Calculated properties

formula  symmetry  case  functional  remark  result
N on the O sublattice at the 180° domain boundary on (010) in polar orthorhombic ZrO₂ (Pca2_1, No. 29)  -  tetragonal order retained and polar layers in registry across the DW, defect charge -1, site (0.25, 0.75, 0.25) of the nonpolar reference cell, O site coordination 3, 1 defect/54 Å² of DW  r2SCAN on r2SCAN+rVV10 geometries  not checked against measurements; uncorrected for its images' field, which can attract the wall  magnitude of the energy change of the defect from one domain to the other 0.001 eV
beta-Ga2O3  C2/m  C on O's site next to Cl on O's site, charge 0, spin 1/2, on the O site with 3 Ga at a mean 1.91 Å and the O site with 4 Ga at a mean 2.01 Å, about Cs symmetry, nucleus: O with 4 Ga at 1.86 to 2.14 Å, 2.79 Å from the atom with the most spin, mean of 2 alike  HSE06 hybrid DFT  this charge is never the stable one  ¹⁷O HFC principal value Aii (lowest in magnitude) -8.92 MHz; principal component of A(¹⁷O) with the second-largest magnitude -9.54 MHz; ¹⁷O principal hyperfine coupling constant (largest in magnitude) -26.3 MHz; core spin-polarisation contribution to A_iso(¹⁷O) 4.17 MHz
formation of RhH₂(SH)(CO)₃ from RhH(CO)₃ and H₂S by gas-phase oxidative addition  -  -  CCSD(T)//ωB97X-D3(BJ)  the same calculation in ωB97M-V missed its lab check on activation energies; its basis overbinds saddles with such heavy atoms, so the barrier is probably too low  activation enthalpy ΔH‡ at 298 K for the singlet pathway from isolated reactants 27.9 kJ mol⁻¹
intermediate of the gas-phase ligand exchange Mo(CH2CHCH2)Cp(CO)2 + SiH3N(CH3)2 → Mo(N(CH3)2)Cp(CO)2 + SiH3CH2CHCH2  -  singlet, not on the pathway, new bonds present alongside those to be cleaved  PBE0-D3(BJ)//ωB97X-D3(BJ)  not checked against measurements  298 K enthalpy referenced to the isolated reactants 127.4 kJ mol⁻¹
Si₂H₆ on fluorinated anatase-phase TiO₂(101) with terminal and bridging F densities of 5.2 and 5.2 nm⁻²  -  coverage 0.86 × 10¹⁴ cm⁻², molecular state  r2SCAN+rVV10  not checked against measurements; at best metastable, as a reacted form is lower in r2SCAN+rVV10  E_ads (negative for stable adsorption) -0.29 eV
borosilicate glass with four B to 15 Si (modelled as Si30B8O72)  -  one H2O molecule, at one cell's lowest site, centred 2.14 Å from the nearest atom of the undisturbed glass, closest contact O to B 1.79 Å  r2SCAN on r2SCAN+rVV10 geometries  not checked against measurements; the glass is a bond-switching model  incorporation energy E_inc (free-gas reference, negative means bound) -0.36 eV
clean W(110)  -  Ti atom (in ClTi; bonded to Cl, and to 4 W of the surface) of the adsorbed product of the step TiCl2* → TiCl* + Cl* (earlier: TiCl4 dissociates at its bond to Cl, then the fragment gives Cl to the face), adsorbate coverage of 0.88 per nm²  PBEsol ΔSCF on r2SCAN+rVV10 geometries  not checked against measurements; the product may have lower forms; less sure for a transition metal in a compound  XPS chemical shift of Ti 2p3/2 vs. Ti bonded to 4 Cl in TiCl₄(g) (adsorbate-free surface work function added) -5.77 eV
intermediate in the aqueous oxidation of the Si-Ge bond of Si(OH)3-GeH3 (a cluster model of SiGe) by H2O2 with NH3  -  3 further explicit waters, etchant at 1 mol/L, its parts already together, multistep oxidation; at this point: adduct  ωB97M-V/SMD//B3LYP-D4  -  bond order (Wiberg) of the Si–Ge linkage to the departing fragment 0.79; net atomic charge of the silicon centre from intrinsic atomic orbitals 1.57 e; intrinsic atomic orbital (IAO) charge of the departing germanium 0.07 e
gallium antimonide  #216  substitutional Mg on the Ga site at the Ga-core 30° Shockley partial, Burgers vector 1/6⟨112⟩, line along ⟨110⟩, glide plane (111), core structure: glide set, with its core atoms paired along the line, one defect per 17.3 Å of line  HSE06 on r2SCAN geometries  the same calculation in r2SCAN missed its lab check in Si; includes the potential of a charged line, which depends on the cell; an electronic state is unsure  defect–dislocation binding energy at EF = EV + 0.1 eV, positive for attraction 0.38 eV; defect–dislocation binding energy at EF = EV + 0.69 eV, positive for attraction 0.22 eV
adlayer of dmap on Al-terminated Ni2Al3(10-11)  -  1.93 nm² cell, dmap: 1-dimethylamino-2-propoxide  r2SCAN+rVV10//rev-vdW-DF2  not checked against measurements; a forced packing, past saturation  adlayer formation energy per adsorbate at 4.7 nm⁻², from CH₄(g), H₂O(g), NH₃(g) and H₂(g) 3.80 eV
Ti2AlC  P63/mmc  interstitial F, most stable site, F next to 3 Al and 2 Ti  r2SCAN meta-GGA  -  lowest of the three local vibrational mode energies of F (host atoms fixed) 21 meV; F vibrational energy ħω (middle of three modes, frozen host lattice) 21 meV; highest vibrational mode energy ħω of F (host atoms fixed) 35 meV
gas-phase dissociative ionization e⁻ + Al(CH2Ph)Cl2 → Al(CH2Ph)Cl + Cl⁺ + 2 e⁻  -  -  CCSD(T)//ωB97X-D3(BJ)  not checked against measurements  thermodynamic energy threshold E_thr at 0 K 17.98 eV
antiferrodistortive STO  -  Sr vacancy defect adjacent to a H interstitial, Cs geometry, charge q = -1  PBEsol at r2SCAN's lattice  the perfect host has unstable modes in r2SCAN  d(H–O) at the defect 0.979 Å; d(H···O) from the defect H to the closest acceptor it faces 2.581 Å
gas-phase reaction PtCl₂(CO)₂ + HBr → PtBrCl(CO)₂ + HCl  -  -  ωB97X-D3(BJ)  -  entropy of the singlet transition state relative to the separated reactants at 298 K and 1 bar -139.9 J/(mol K); vibrational zero-point component of Δ‡H on the singlet PES referenced to the separated reactants -3.6 kJ mol⁻¹
B4C  Cm  interstitial Pd  r2SCAN meta-GGA  -  shortest Pd–B separation, defect charge +2 1.96 Å; shortest Pd–B separation, defect charge +1 1.96 Å; shortest Pd–B separation, defect charge 0 2.00 Å; shortest Pd–B separation, defect charge -2 1.96 Å
atomic Cl adsorbed on Si-terminated NiSi2(111) precovered with 3.5 N(CH3)2 per nm²  -  1.15 nm² cell  rev-vdW-DF2  -  net adsorbate charge (Bader partitioning of the electron density) -0.73 e; work-function difference between the surface with and without the adsorbate 0.19 eV; highest harmonic vibrational frequency of the adsorbate 272 cm-1